First-principles data

CH2C(O)O* → CHC(O)O* + H* on Pt(111) | rev-vdW-DF2 (remark: this method missed its lab check) | activation barrier from the adsorbed reactant 0.61 eV
Al3Zr4 (P6/mmm), antisite mixing between the sublattices, chemical long-range order 0.01 on a scale from 0 for random to 1 for ordered, stationary atoms, mean over directions | LDA + Kubo-Greenwood on PBEsol geometries (remark: not checked against measurements; the lattice partly rebuilt itself on relaxing; a cell changed shape, which a film might not allow) | residual resistivity 168 μΩ cm
bare Ta(110), C atom (in C4H12NSi; bonded to 3 H and Si) of reacted SiMe2(NMe2)2 (split into C4H12NSi (on Ta), C2H5N (on Ta) and H (on Ta)), coverage 0.81 per nm² | RPBE ΔSCF on r2SCAN+rVV10 geometries (remark: not checked against measurements; other products may be lower) | core-level C 1s binding-energy shift (relative to C bonded to 3 H and Si in gaseous SiMe2(NMe2)2, after adding the adsorbate-free surface's work function) -0.69 eV
tetragonal SrTiO3 (I4/mcm), Ru on Ti's site, net spin 1 μB at charge -1 and 0 μB at charge -2 | HISS (remark: the carrier changes its orbital on the way; depends on the cell's size; may include a distortion of the host itself; from an extrapolated curve; such barriers missed their lab check, and real ones can be far lower) | classical capture barrier from the configuration-coordinate curves (hole capture at charge -2) 2.35 eV
amorphous SiO2 with 4.1 F/nm², ligand transfer F* + NbCl5 → Cl* + NbFCl4, which hands Cl to a top Si atom (originally bonded to 3 O and 1 F), periodic surface cell, 1.45 nm² in area | transition-state theory on RPBE//r2SCAN+rVV10 (remark: r2SCAN+rVV10 missed its lab check on barriers; one patch of a glass that a learned potential made; the surface is metastable, as it has a lower form) | log10 of the rate of crossing the barrier in s⁻¹ (from the gas at 1 Torr, per free site, 150 °C) -19.7 | log10 of the rate of crossing the barrier in s⁻¹ (from the gas at 1 Torr, per free site, 250 °C) -15.9 | log10 of the rate of crossing the barrier in s⁻¹ (from the gas at 1 Torr, per free site, 350 °C) -13.4
clean α-Al2O3(0001) surface, Cl atom (bonded to Al of the surface) of intact adsorbed SnCl4, θ = 0.73 nm⁻² | PBEsol ΔSCF on r2SCAN+rVV10 geometries (remark: its lab check passed, but had no case like this; partly dissociated, with a bond stretched by over 18%; at best metastable, as a reacted form is lower) | core-level Cl 2p3/2 binding energy (from the vacuum level of the adsorbate-free surface, calibrated to one measured line) 203.84 eV
Sn(CH3)I3 + HI → SnI4 + CH4 (gas-phase protonolysis) | transition-state theory with Eckart tunneling on CCSD(T)//ωB97X-D3(BJ) (remark: the same calculation in ωB97M-V missed its lab check on rates; its basis overbinds saddles with such heavy atoms, so the barrier is probably too low) | log10 of the rate constant in cm³ molecule⁻¹ s⁻¹ (100 °C, high-pressure limit) -34.1 | log10 of the rate constant in cm³ molecule⁻¹ s⁻¹ (200 °C, high-pressure limit) -30.0 | log10 of the rate constant in cm³ molecule⁻¹ s⁻¹ (300 °C, high-pressure limit) -27.2 | log10 of the rate constant in cm³ molecule⁻¹ s⁻¹ (400 °C, high-pressure limit) -25.2
amorphous In-Ga-O with In:Ga = 1:2, O atom (bonded to 2 Ga; 2.85 Å from the defect) at interstitial H (charge -1; as H on metal; nearest metals Ga at 1.5 Å, In at 2.7 Å, Ga at 2.8 Å, Ga at 3.5 Å and Ga at 3.6 Å) | DFT (r2SCAN) (remark: such values missed their lab check; a learned potential made the glass; usually not the lowest form at this charge; includes a lasting rearrangement of the glass; the sign means little, as η is near 1) | quadrupole coupling C_Q of ¹⁷O 4.96 MHz | field-gradient asymmetry η 0.90
β-gallium oxide, Zn–Zn complex (Zn(Ga)–Zn(Ga)), charge -1, spin 1/2, on the Ga site with 4 O at a mean 1.84 Å and the Ga site with 4 O at a mean 1.84 Å, about Cs symmetry, nucleus: Zn with 4 O at 1.89 to 1.99 Å, part of the defect, 1.99 Å from the atom with the most spin, mean of 2 alike | hybrid DFT (HSE06) (remark: the isotropic part lacks core polarization) | isotropic ⁶⁷Zn hyperfine coupling a -13.5 MHz | axial ⁶⁷Zn hyperfine coupling b (A∥ = a + 2b) -1.61 MHz
4-layer GaS slab in the AbbA/CaaC/AbbA/BaaB stacking order, stacking notation starts at the bottom, capitals mark anions | r2SCAN+rVV10 (remark: not checked against measurements) | interlayer binding energy (per interface) 15.58 meV/Å² | electrostatic potential step (vacuum above minus below) -0.5 mV | out-of-plane 2D polarization (positive upward) -0.004 pC/m
cerium-doped ZrO2 in the polar Pca2_1 phase, Ce on 12.5% of cation sites, coherent with the (001) plane of the polar phase at +2% biaxial strain, in its own most stable orientation, one SQS supercell (Zr28Ce4O64) | r2SCAN+rVV10 | mean Bader charge of Ce 2.42 e | mean Bader charge of Zr 2.69 e | mean Bader charge of O -1.33 e
monoclinic hafnium oxide, F–La complex (F(O)–La(Hf)), S = 1/2 center of charge +1 and roughly C1 symmetry, on the O site coordinated by 3 Hf at 2.08 Å on average | hybrid DFT (HSE06) | net spin on all the F atoms 0.00 electrons | net spin on all the Hf atoms -0.03 electrons | net spin on all the La atoms 0.02 electrons | net spin on all the O atoms 1.00 electrons
CoSi2 (cobalt disilicide) (Fm-3m), Sc diffusing by the vacancy mechanism, starting from an Sc_Co–V_Co pair, whose minimum-energy arrangement puts Sc on the Si sublattice | optB86b-vdW on r2SCAN geometries (remark: not checked against measurements; activation energies built on it missed their lab check) | migration barrier (in all three dimensions) 2.20 eV | top of the highest hop in which the guest moves (above the lowest guest-vacancy pair) 2.20 eV
W (tungsten) (Im-3m), ordered alloy formed by replacing 1 out of every 16 W atoms with Ni, W15Ni cell in Pm-3m, no net charge | RPBE | mean lattice constant a (of the host's cell) 3.180 Å
gaseous RuH2(PF3)4, name: dihydridotetrakis(trifluorophosphine)ruthenium | G0W0@ωB97X-D3(BJ)//ωB97X-D3(BJ) (remark: not checked against measurements) | binding energy of occupied level 13 (counted from the highest, with levels of like energy grouped) 22.9 eV | binding energy of occupied level 14 (counted from the highest, with levels of like energy grouped) 38.7 eV | binding energy of occupied level 15 (counted from the highest, with levels of like energy grouped) 40.2 eV
amorphous indium gallium zinc oxide with an atomic ratio of In:Ga:Zn = 3:2:1, O atom (bonded to 3 In; 3.24 Å from the defect) at an O vacancy holding two H (charge +2; as one H on metal and a hydroxyl; the missing O was bonded to 2 In and 1 Ga; nearest metals In at 2.0 Å, In at 2.1 Å, Ga at 2.8 Å, Ga at 3.0 Å and Ga at 3.4 Å) | HSE06 on r2SCAN geometries (remark: such values missed their lab check; a learned potential made the glass) | quadrupole coupling C_Q of ¹⁷O 4.23 MHz
MeOH adsorbed on bare diamond(100), with symmetric dimers (2×1), coverage 0.99 per nm², intact | ωB97M-V//r2SCAN+rVV10 (remark: the same calculation in r2SCAN+rVV10 missed its lab check; at best metastable, as a reacted form is lower in r2SCAN+rVV10) | adsorption energy (negative if bound) -0.40 eV
layered hexagonal (held flat) ZnO with Ga on 4.17% of the cation sites and compensating vacancies on 2.08% of the cation sites, stress-free, one quasi-random Zn45Ga2O48 cell | r2SCAN+rVV10 | effective coordination number of Zn 4.4 | mean bond length of Zn 2.020 Å | effective coordination number of Ga 4.5 | mean bond length of Ga 1.919 Å | effective coordination number of O 4.3 | mean bond length of O 2.015 Å
Si(111) covered with hydrogen except at the reacting site, band of the antisymmetric B-H stretch of BH2 bonded to Si (one mode per cell) at the reacting site after the step BH3(g) → BH2* + H* (at two neighbouring top atoms (bare Si and bare Si)), computational cell 1.2 nm² in area | rev-vdW-DF2 (remark: the product may have lower forms) | harmonic wavenumber 2585 cm-1
zeta-niobium pentoxide, Au atom occupying a Nb lattice site (Au(Nb)), each chemical potential set to the energy per atom of the pure element | hybrid DFT (HSE06) (remark: a hybrid suits this metal reservoir poorly; not checked against measurements) | formation energy with Fermi level at valence band top (charge -2) 16.20 eV | formation energy with Fermi level at valence band top (charge -3) 19.13 eV | formation energy with Fermi level at valence band top (charge -4) 22.30 eV
ferroelectric Pca2_1 Hf0.5Zr0.5O2(001) film sandwiched between O-terminated RuO2(100) electrodes under short-circuit conditions, 8 cation planes thick, ordered alloy, rutile RuO2 strained to fit the film, abrupt single-domain model, polarization counted from cubic fluorite, with 1/2 H added for each outermost cation at its top interface, polarized away from the top interface | PBEsol on r2SCAN+rVV10 geometries (remark: not checked against measurements; sensitive to spin; sensitive to spin in the reference capacitor; the reference film became distorted at an interface) | shift of the top interface's electron barrier from the stoichiometric interface's -0.58 eV
the reaction Al(CH3)3* → Al(CH3)2* + CH3* on Al/Ni-terminated NiAl(110) precovered with 2.4 dmap per nm², 1.64 nm² cell, dmap: 1-dimethylamino-2-propoxide | harmonic transition-state theory on optB88-vdW//rev-vdW-DF2 (remark: the same calculation in rev-vdW-DF2 missed its lab check on clean surfaces' barriers; the layer has a lower arrangement that the search missed; the saddle has no imaginary mode on a rigid slab) | log10 of the forward rate constant in s⁻¹ (200 °C) 6.5 | log10 of the forward rate constant in s⁻¹ (300 °C) 7.0 | log10 of the forward rate constant in s⁻¹ (400 °C) 7.4
anatase (titanium dioxide), Co atom occupying a Ti lattice site (Co(Ti)), charge -1, spin 2, about Cs symmetry, nucleus: O with 2 Ti at 1.87 to 1.94 Å and 1 Co at 2.02 Å, 2.02 Å from the atom with the most spin | hybrid DFT (HSE06) | isotropic ¹⁷O hyperfine coupling a -16.4 MHz | axial ¹⁷O hyperfine coupling b (A∥ = a + 2b) -3.10 MHz | quadrupole coupling eQVzz/h of ¹⁷O -1.95 MHz | field-gradient asymmetry η 0.43 | net spin on the atom (in its Voronoi cell) 0.082 electrons | net s spin on the atom (in its PAW sphere) 0.008 electrons
GaAlSb2 (P-4m2), Nb on Al's site, an ordered alloy, with the pure elements as reservoirs | hybrid DFT (HSE06) (remark: a hybrid suits this metal reservoir poorly; not checked against measurements) | formation energy with Fermi level in mid gap 2.19 eV | most stable charge with Fermi level in mid gap 0.00 e | formation energy with Fermi level at valence band top (charge 0) 2.19 eV